| Formula | Space group | Case | Method | Remark | Result | observed |
|---|---|---|---|---|---|---|
| the reaction Al(C2H5)3F* → Al(C2H5)2F* + C2H5* on Al-terminated RuAl(100) | - | - | RPBE//rev-vdW-DF2 | no saddle, as the path falls straight to the products | activation energy along the proposed path, from the adsorbed reactant 0.37 eV | - |
| Rh | Fm3̄m, cubic | substitutional Sc atom | RPBE + defect scattering theory | - | residual resistivity increase per at.% of defects, dilute limit 2.85 μΩ cm per at.% | - |
| one molecule of H₂ on freestanding holey graphene with one carbon hexagon removed and the 6 C atoms bordering the hole exchanged for O | - | - | transition-state theory on RPBE-D3(0) on r2SCAN+rVV10 geometries | not checked against measurements; rough, by a factor of ten or more; no tunnelling | log10 of the permeation rate per pore in s⁻¹ from the gas at 1 bar and 25 °C 6.5; log10 of the permeation rate per pore in s⁻¹ from the gas at 1 bar and 400 °C 7.5 | - |
| SiFN(CH₃)₂* → N(CH₃)₂* + SiF* on Si-terminated tetragonal WSi₂(112) | - | - | harmonic transition-state theory on rev-vdW-DF2 | this method missed its lab check on barriers; the surface itself rearranges | log10 kf(200 °C) in s⁻¹ 12.3; log10 kf(300 °C) in s⁻¹ 12.5; log10 kf(400 °C) in s⁻¹ 12.6; lg(k_rev/s⁻¹) at 300 °C, site-normalised, unit coverages 10.9 | - |
| OH-terminated amorphous InGaZnO₄ (6.9 OH nm⁻²) | - | bis(ethylcyclopentadienyl)ruthenium adsorbed on a full inhibitor layer of butanethiol (bound by BuSH + OH* → C4H9S* + H2O; 5.2 per nm²), 1.16 nm² supercell, gas pressure 10 Pa | transition-state theory on r2SCAN+rVV10 | not checked against measurements; one patch of a glass that a learned potential made; the slab has a lower form; with estimated vibrations | common logarithm of the fraction of sites occupied by the intact molecule at equilibrium at 250 °C, disregarding reactions -8.5 | - |
| Mo((CH3)3CN)2(N(CH3)2)2 adsorbed on Mo(110) precovered with 9.1 O per nm² | - | simulation cell of 1.75 nm² in the surface plane | rev-vdW-DF2 | this method missed its lab check on clean surfaces; the layer rearranges into a higher form than its reference, and a lower one may exist | ΔE_ads (negative for stable adsorption) -2.99 eV; shift in adsorption energy vs. the clean surface (positive if weaker) 1.69 eV | - |
| AsH₃ on fluorinated alpha-Al₂O₃(0001) with 15.3 bridge-bonded F per nm² | - | adsorbed without dissociation, 0.73/nm² | r2SCAN+rVV10 | - | shortest nonbonded As···F distance between adsorbate As and surface F 3.20 Å; largest-magnitude change in As-H bond length on adsorption (signed) -0.001 Å | - |
| 4H-SiC | - | F interstitial, 4H polytype, charge +1, atom: Si with 1 F at 1.68 Å and 3 C at 1.83 to 1.85 Å, 1.7 Å from the defect | r2SCAN meta-GGA | - | ground-state Bader charge of Si 2.83 e; Δq_Bader(Si) relative to the pristine bulk 0.09 e | - |
| Y₃Al₅O₁₂ garnet | - | W atom occupying an Al lattice site, Wyckoff 16a site, 6-fold coordinated by O, mean neighbour distance 1.92 Å | HSE06 hybrid DFT | the carriers may be the host's own; a charge may not be stable | lowest stable charge state -1 e | - |
| *SiCl₃I → *SiCl₂I + *Cl on the Co/Si-terminated CoSi(100) facet | - | - | RPBE//rev-vdW-DF2 | DFT didn't follow the whole path | apparent activation energy relative to the gas-phase reactant 0.37 eV | - |
| bare Cu(111) substrate | - | ordered monolayer of the sulfonic acid C6H6O3S (R-SO3H → RSO3* + ½ H2, R = phenyl), 4.55 × 10¹⁴ molecules/cm², 2 per cell | optB88-vdW on rev-vdW-DF2 geometries | this kind of calculation missed its lab check; such changes were mostly too negative; noisy by about 0.05 eV | overlayer-induced change in work function ΔW -2.15 eV | - |
| Ag(650) | Fm3̄m, cubic | unreconstructed (110) vicinal | LDA on rescaled PBEsol geometries | not checked against measurements | specific surface energy 1.39 J/m2 | Ag (Fm-3m): mean surface energy = 1.14 J/m² (crystal-vapour) |